Computed values

cubic Ar(100)/monoclinic SrSiO3(11-1) interface by r2SCAN+rVV10 → separation work 0.148 J/m2, minimum interfacial distance 3.15 Å, interfacial dipole energy -0.217 eV
Ni(111) bonded to ThO2(111) by r2SCAN+rVV10 (remark: this method failed a lab check: a work of adhesion's change between two substrates) → ideal work of separation (W_sep) 1.33 J/m2, min(W_sep, 2γ_metal) 1.33 J/m2, Young–Dupré contact angle 117 °; vs experiment: Ni on ThO2: work of adhesion = 1.1 J/m² (1473 K, solid metal, equilibrium particle profile)
orthorhombic Cu2GeTe3(010)/trigonal La2O3(0001) interface by r2SCAN+rVV10 (remark: this method failed a lab check: work of separation) → separation work 0.491 J/m2
fcc Cu(100)/tetragonal HfO2(001) interface, coincidence cell 4 by r2SCAN+rVV10 (remark: this method failed a lab check: work of separation) → separation work 0.967 J/m2
R-3m Sb2Te3(0001) on Fm-3m Cs2PbCl6(111) by r2SCAN+rVV10 → separation work 0.229 J/m2, minimum interfacial distance 3.75 Å, interfacial dipole energy -0.807 eV
hexagonal MoSe2(0001)/cubic RbF(100) interface by r2SCAN+rVV10 → separation work 0.245 J/m2, minimum interfacial distance 3.60 Å, interfacial dipole energy 0.599 eV
R-3m RbNdSe2(10-14) on P4mm PbTiO3(100) by r2SCAN+rVV10 → separation work 0.770 J/m2, minimum interfacial distance 2.50 Å, interfacial dipole energy 0.226 eV
hexagonal Be(0001)/fcc Cu(100) interface, coincidence cell 4 by r2SCAN+rVV10 → separation work 3.44 J/m2, minimum interfacial distance 2.14 Å, Φ(Be) − Φ(Cu) 0.847 eV
hexagonal La(0001)/cubic CsPbF3(110) interface by r2SCAN+rVV10 (remark: this method failed a lab check: work of separation) → separation work 1.97 J/m2
tetragonal Ir3Si(001)/cubic TaC(100) interface by r2SCAN+rVV10 → separation work 4.11 J/m2, minimum interfacial distance 2.06 Å, Φ(Ir3Si) − Φ(TaC) 1.85 eV
cubic BP(110)/X1-La2SiO5(010) interface by r2SCAN+rVV10 → separation work 0.687 J/m2, minimum interfacial distance 1.41 Å, interfacial dipole energy 1.49 eV
tetragonal WSi2(001)/bcc Cs(110) interface, coincidence cell 3 by r2SCAN+rVV10 → separation work 1.01 J/m2, minimum interfacial distance 3.48 Å, Φ(WSi2) − Φ(Cs) 2.52 eV